We ran r2SCAN+rVV10 on H2S adsorbed on H-terminated Ge(100)-(2×1) with one H per dimer atom (coverage 0.78 per nm², intact) and found that its total Bader charge summed over the adsorbate atoms, net of nuclear charge is -0.01 e and its adsorbate-induced shift of the vacuum level is 0.00 eV.

We ran r2SCAN+rVV10 on SiH2 adsorbed on hydroxylated monoclinic HfO2(-111), with 2.3 terminal OH and 2.3 bridging OH per nm² (coverage 0.76 per nm², intact) and found that its total Bader charge summed over the adsorbate atoms, net of nuclear charge is 0.26 e and its adsorbate-induced shift of the vacuum level is 0.07 eV.

When CH3C(O)2CC(C)O/Mo(110) is calculated with rev-vdW-DF2 (remark: some starts fell apart, so it may be short-lived), the q_Bader(ads) is -3.02 e, the work-function difference between the surface with and without the adsorbate, one adsorbate per 1.12 nm² is -0.08 eV and the wavenumber of the stiffest harmonic adsorbate mode is 3041 cm-1.

We ran rev-vdW-DF2 on Rh(C2H4)2Cp adsorbed on Rh(111) precovered with 1.9 (Cp) per nm² (1.57 nm² cell) and found that its q_Bader(ads) is -0.13 e, its work-function difference between the surface with and without the adsorbate is -0.17 eV and its wavenumber of the stiffest harmonic adsorbate mode is 3106 cm-1.

When MoF6/NiAl(110), clean surface (coverage 1.08 per nm², intact) is calculated with r2SCAN+rVV10 (remark: partly dissociated, with a bond stretched by over 18%), the total Bader charge summed over the adsorbate atoms, net of nuclear charge is -2.19 e, the ΔΦ_ads is 1.01 eV and the magnitude of the net Hirshfeld spin moment on the adsorbate is 1.22 μ_B.

When CF(ads) on C-precovered Ru(0001) with an C areal density of 3.9 × 10^14 cm⁻² (1.02 nm² cell) is calculated with rev-vdW-DF2 (remark: the search may have missed a lower arrangement of the layer), the q_Bader(ads) is -0.41 e, the work-function difference between the surface with and without the adsorbate is 0.04 eV and the wavenumber of the stiffest harmonic adsorbate mode is 1178 cm-1.

We ran rev-vdW-DF2 on RuF3 adsorbed on an aluminum-terminated RuAl(100) slab precovered with 11.2 fluorine atoms per nm² (1.07 nm² cell) (remark: the surface itself rearranges; the layer rearranges into a higher form than its reference, and a lower one may exist) and found that its q_Bader(ads) is -2.26 e, its work-function difference between the surface with and without the adsorbate is 0.26 eV and its wavenumber of the stiffest harmonic adsorbate mode is 605 cm-1.

When adsorbed CH3 on hydroxylated anatase-TiO2(001), 4.7 terminal OH/nm² (coverage 0.78 per nm², intact) is calculated with r2SCAN+rVV10 (remark: a self-trapped state could be lower; the gap nearly closes, so it's sensitive to the cell and method; the real surface's reconstruction is left out), the total Bader charge summed over the adsorbate atoms, net of nuclear charge is 0.62 e, the adsorbate-induced shift of the vacuum level is -0.81 eV and the magnitude of the net Hirshfeld spin moment on the adsorbate is 0.00 μ_B.

When CH3CH2CH2 on the Ni/Si-terminated (111) surface of NiSi is calculated with rev-vdW-DF2, the q_Bader(ads) is -0.61 e, the work-function difference between the surface with and without the adsorbate, one adsorbate per 1.16 nm² is -0.28 eV and the wavenumber of the stiffest harmonic adsorbate mode is 3007 cm-1.

We ran rev-vdW-DF2 on atomic O adsorbed on Al/Ir-terminated IrAl(110) and found that its q_Bader(ads) is -1.44 e, its work-function difference between the surface with and without the adsorbate, one adsorbate per 1.02 nm² is 0.05 eV and its wavenumber of the stiffest harmonic adsorbate mode is 493 cm-1.

When H2S on fluorinated cubic bixbyite In2O3(111) with F_br at 3.4 nm⁻² (coverage 0.56 per nm², intact) is calculated with r2SCAN+rVV10 (remark: at best metastable, as a reacted form is lower in r2SCAN+rVV10), the total Bader charge summed over the adsorbate atoms, net of nuclear charge is 0.12 e and the adsorbate-induced shift of the vacuum level is -0.23 eV.

When SiH2(NHtBu)2 adsorbed on α-cristobalite SiO2(101) with 2.4 OSiMe3 and 2.4 OH per nm² (coverage 0.61 per nm², intact) is calculated with r2SCAN+rVV10 (remark: distant slab atoms move, so it may depend on the cell's size; one of several forms of this termination), the total Bader charge summed over the adsorbate atoms, net of nuclear charge is 0.02 e and the adsorbate-induced shift of the vacuum level is -0.08 eV.

We ran r2SCAN+rVV10 on HNMe2 adsorbed on bare hexagonal La2O3(0001) (coverage 0.83 per nm², intact) and found that its total Bader charge summed over the adsorbate atoms, net of nuclear charge is 0.02 e and its adsorbate-induced shift of the vacuum level is -0.45 eV.

We ran rev-vdW-DF2 on atomic N adsorbed on Ir(111) precovered with 5.8 CH per nm² (1.03 nm² cell) and found that its q_Bader(ads) is -0.74 e, its work-function difference between the surface with and without the adsorbate is 0.04 eV and its wavenumber of the stiffest harmonic adsorbate mode is 561 cm-1.

When SiCl4 adsorbed on NH2/NH3-terminated AlN(0001), 3 NH2 and 1 NH3 per 4 top Al atoms (coverage 1.00 per nm², intact) is calculated with r2SCAN+rVV10 (remark: the slab has an unscreened polarization field; at best metastable, as a reacted form is lower in r2SCAN+rVV10), the total Bader charge summed over the adsorbate atoms, net of nuclear charge is 0.00 e and the adsorbate-induced shift of the vacuum level is -0.03 eV.

When CH3CHCH3 adsorbed on C54-TiSi2(111) with Si termination is calculated with rev-vdW-DF2, the q_Bader(ads) is -0.62 e, the work-function difference between the surface with and without the adsorbate, one adsorbate per 1.36 nm² is -0.31 eV and the wavenumber of the stiffest harmonic adsorbate mode is 3002 cm-1.

We ran rev-vdW-DF2 on atomic B adsorbed on Ni(111) and found that its q_Bader(ads) is 0.09 e, its work-function difference between the surface with and without the adsorbate, one adsorbate per 0.85 nm² is 0.06 eV and its wavenumber of the stiffest harmonic adsorbate mode is 561 cm-1.

We ran r2SCAN+rVV10 on SnCl4 adsorbed on bare Si(100), with buckled dimers (p(2×2)) (coverage 0.85 per nm², intact) (remark: partly dissociated, with a bond stretched by over 18%; at best metastable, as a reacted form is lower in r2SCAN+rVV10) and found that its total Bader charge summed over the adsorbate atoms, net of nuclear charge is -1.81 e, its adsorbate-induced shift of the vacuum level is -0.12 eV and its magnitude of the net Hirshfeld spin moment on the adsorbate is 0.02 μ_B.

We ran r2SCAN+rVV10 on Ti(OiPr)4 adsorbed on bare bixbyite Y2O3(111) (coverage 0.52 per nm², intact) and found that its total Bader charge summed over the adsorbate atoms, net of nuclear charge is -0.25 e and its adsorbate-induced shift of the vacuum level is -0.57 eV.

When Mo(CO)/β-Mo2N(001) (mixed Mo/N termination) is calculated with rev-vdW-DF2, the q_Bader(ads) is -0.30 e, the work-function difference between the surface with and without the adsorbate, one adsorbate per 1.08 nm² is 0.14 eV and the wavenumber of the stiffest harmonic adsorbate mode is 1486 cm-1.

We ran rev-vdW-DF2 on CH3CH2CHC adspecies on the Si termination of CoSi2(111) and found that its q_Bader(ads) is -0.87 e, its work-function difference between the surface with and without the adsorbate, one adsorbate per 1.12 nm² is -0.41 eV and its wavenumber of the stiffest harmonic adsorbate mode is 3011 cm-1.

We ran r2SCAN+rVV10 on SiMe2(NMe2)2 adsorbed on bare monoclinic ZrO2(-111) (coverage 0.75 per nm², intact) and found that its total Bader charge summed over the adsorbate atoms, net of nuclear charge is 0.09 e and its adsorbate-induced shift of the vacuum level is -1.09 eV.

When HfCp2Cl2 adsorbed on amorphous Al2O3 with 7.2 OH per nm² (coverage 0.90 per nm², intact) is calculated with r2SCAN+rVV10 (remark: one small patch, and a learned potential made the glass; the surface is metastable, as it has a lower form), the total Bader charge summed over the adsorbate atoms, net of nuclear charge is -0.02 e and the adsorbate-induced shift of the vacuum level is -0.20 eV.

When Ta(HCl)N adsorbed on N-terminated ε-TaN(10-11) is calculated with rev-vdW-DF2 (remark: some starts fell apart, so it may be short-lived), the q_Bader(ads) is -0.51 e, the work-function difference between the surface with and without the adsorbate, one adsorbate per 1.12 nm² is -0.78 eV and the wavenumber of the stiffest harmonic adsorbate mode is 2696 cm-1.

We ran r2SCAN+rVV10 on CO2 on a Si0.5Ge0.5(100) slab with Si-bound OH and Ge-bound H on each dimer, on alternating sides of the row (coverage 0.82 per nm², intact) (remark: one random arrangement of the alloy; at best metastable, as a reacted form is lower in r2SCAN+rVV10) and found that its total Bader charge summed over the adsorbate atoms, net of nuclear charge is -0.02 e and its adsorbate-induced shift of the vacuum level is 0.10 eV.

When CH2NCH2 on the Hf/N-terminated (100) surface of HfN is calculated with rev-vdW-DF2 (remark: the program warned about an electronic state), the q_Bader(ads) is -0.73 e, the work-function difference between the surface with and without the adsorbate, one adsorbate per 1.03 nm² is 0.11 eV and the wavenumber of the stiffest harmonic adsorbate mode is 3081 cm-1.

We ran rev-vdW-DF2 on cyclo[CH2CH2CH2CH2CH2CH](ads) on Si-terminated MoSi2(10-11) (hexagonal phase) and found that its q_Bader(ads) is -0.59 e, its work-function difference between the surface with and without the adsorbate, one adsorbate per 1.07 nm² is -0.53 eV and its wavenumber of the stiffest harmonic adsorbate mode is 2964 cm-1.

We ran r2SCAN+rVV10 on RuCp2 adsorbed on bare α-MoO3(010) (coverage 0.77 per nm², intact) (remark: the gap nearly closes, so it's sensitive to the cell and method) and found that its total Bader charge summed over the adsorbate atoms, net of nuclear charge is 0.48 e, its adsorbate-induced shift of the vacuum level is -1.60 eV and its magnitude of the net Hirshfeld spin moment on the adsorbate is 0.42 μ_B.

When CF4 adsorbed on fluorinated wurtzite ZnO(10-10), with 11.9 F per nm² (coverage 0.75 per nm², intact) is calculated with r2SCAN+rVV10 (remark: the surface is metastable, as it has a lower form), the total Bader charge summed over the adsorbate atoms, net of nuclear charge is -0.01 e and the adsorbate-induced shift of the vacuum level is -0.10 eV.

We ran r2SCAN+rVV10 on acetone adsorbed on diamond(100)-(2×1), with one H on each dimer atom (coverage 0.99 per nm², intact) and found that its total Bader charge summed over the adsorbate atoms, net of nuclear charge is -0.02 e and its adsorbate-induced shift of the vacuum level is -0.29 eV.

When Mn(EtCp)2 adsorbed on bare Cu(111) (coverage 0.67 per nm², intact) is calculated with r2SCAN+rVV10, the total Bader charge summed over the adsorbate atoms, net of nuclear charge is 0.32 e, the ΔΦ_ads is -1.39 eV and the magnitude of the net Hirshfeld spin moment on the adsorbate is 1.48 μ_B.

We ran r2SCAN+rVV10 on Mo(NMe2)4 adsorbed on bare TiN(100) (coverage 0.86 per nm², intact) and found that its total Bader charge summed over the adsorbate atoms, net of nuclear charge is -0.80 e, its ΔΦ_ads is 0.14 eV and its magnitude of the net Hirshfeld spin moment on the adsorbate is 2.07 μ_B.